Simulation summary

According to transition-state theory on optB88-vdW//r2SCAN+rVV10, (tert-butyl)phosphine adsorbed on a-Si3N4 surface bearing 4.3 NH2 groups and 4.3 NH groups per nm² (1.16 nm² surface unit cell, gas-phase pressure of 10 Pa) (remark: not checked against measurements; one patch of a glass that a learned potential made; the slab has a lower form) has a log10 of the fractional coverage of physisorbed or chemisorbed intact molecules in equilibrium with the gas at 250 °C, not counting reactions of -6.8.